Simulation summary

- Ga3AsSb2 in Imm2, orthorhombic, uniaxial [100] strain of -1.6%: PET-OMAD-S (machine-learned potential) atomic volume 26.2 A^3/atom
- ZrSi3O8 in Fmm2, -1.5% biaxial strain in the (100) plane: r2SCAN meta-GGA (remark: doubtful) hole effective mass (harmonic mean over directions) 2.119 m_0
- SrCd2As2 in P-3m1, +2% uniaxial strain along [1-100]: DFT (PBEsol) (remark: without LO-TO splitting) highest-frequency Γ mode without LO–TO splitting 167 1/cm
- rock-salt CaSe in Fm-3m, +1.5% uniaxial strain along [110], other dimensions held: DFT (PBEsol) (remark: doubtful) average electron effective mass 0.38 m_0
- LiAgGa2 in Fm-3m: r2SCAN meta-GGA lowest zone-center optical phonon frequency (negative if imaginary) 119.1 1/cm
- PbSnS2 in R-3m: DFT-LDA (remark: doubtful: it includes the strain energy of another functional's geometry) relative energy E_rel (reference: C2/m structure) 1.22 meV/atom
- MnP-type chromium phosphide, under biaxial strain of +1.5% in the (001) plane, other dimensions fixed: DFT (PBE) mean density of states in a window of roughly ±0.2 eV centred on EF 0.844 states/eV per atom
- CsCuO in I4/mmm, tetragonal: RPBE (remark: doubtful) hole effective mass (harmonic mean over directions) 4.059 m_0